DFT results

Q: What does r²SCAN give for GaN (+1% biaxial strain parallel to (11-20))?
A: The E<sub>strained</sub> − E<sub>unstrained</sub> is 2.864 meV/atom and the mean in-plane stress (negative in compression) is 4.008 GPa.

Q: What does MACE-MPA-0 (machine-learned potential) give for TiO2-II (Pbcn) (-0.5% biaxial strain in the (001) plane)?
A: The E<sub>strained</sub> − E<sub>unstrained</sub> is 0.503 meV/atom and the mean in-plane stress (negative in compression) is -1.538 GPa.

Q: What does PBEsol give for SrRu<sub>2</sub>O<sub>6</sub> (P-31m) ((0001) plane strained biaxially by -4.5%, remaining dimensions unchanged)?
A: The E<sub>strained</sub> − E<sub>unstrained</sub> is 63.91 meV/atom and the mean in-plane stress (negative in compression) is -17.60 GPa.

Q: What does r²SCAN give for Zr<sub>2</sub>TaNbO<sub>8</sub>F<sub>2</sub> (P2) (+0.75% biaxial strain parallel to (001))?
A: The E<sub>strained</sub> − E<sub>unstrained</sub> is 1.475 meV/atom and the mean in-plane stress (negative in compression) is 2.344 GPa.

Q: What does PBEsol give for Ga3AlN4 (Amm2) (+3% uniaxial strain along [001])?
A: The E<sub>strained</sub> − E<sub>unstrained</sub> is 5.423 meV/atom and the uniaxial normal stress (compression negative) is 5.464 GPa.

Q: What does r²SCAN give for Sc<sub>2</sub>InAlN<sub>4</sub> (R-3m) (+2% [0001] uniaxial strain, lateral dimensions fixed)?
A: The E<sub>strained</sub> − E<sub>unstrained</sub> is 5.697 meV/atom and the uniaxial normal stress (compression negative) is 8.705 GPa.

Task: estimate the rev-vdW-DF2 result for Ag<sub>3</sub>TaSSe<sub>3</sub> (R3m) (-1.5% biaxial strain parallel to (0001)).
Answer: E<sub>strained</sub> − E<sub>unstrained</sub> 0.983 meV/atom and mean in-plane stress (negative in compression) -0.352 GPa

Task: estimate the r²SCAN result for CuIn<sub>2</sub>AsSe<sub>2</sub> (I-4m2) (-1.5% biaxial strain parallel to (001)).
Answer: E<sub>strained</sub> − E<sub>unstrained</sub> 2.558 meV/atom and mean in-plane stress (negative in compression) -1.081 GPa

Q: What does r²SCAN give for CdHg<sub>3</sub>Te<sub>4</sub> (I-42m) (applied [001]–[110] shear of +4.5%)?
A: The E<sub>strained</sub> − E<sub>unstrained</sub> is 4.410 meV/atom and the shearing stress is 0.898 GPa.

Task: estimate the PET-OMAD-S (machine-learned potential) result for Cd<sub>4</sub>SeTe<sub>3</sub> (Pm) (-0.5% biaxial strain parallel to (001)).
Answer: E<sub>strained</sub> − E<sub>unstrained</sub> 0.291 meV/atom and mean in-plane stress (negative in compression) -0.292 GPa

Q: What does HSE06 give for Cu2CdGeS2Se2 (Fmm2) (-3.6% biaxial strain in the (001) plane, other dimensions held) (remark: doubtful: two programs disagree under PBEsol)?
A: The E<sub>strained</sub> − E<sub>unstrained</sub> is 28.42 meV/atom.

Task: estimate the r²SCAN result for ZnO (P3m1) (-2.4% biaxial strain parallel to (0001)).
Answer: E<sub>strained</sub> − E<sub>unstrained</sub> 10.36 meV/atom and mean in-plane stress (negative in compression) -5.896 GPa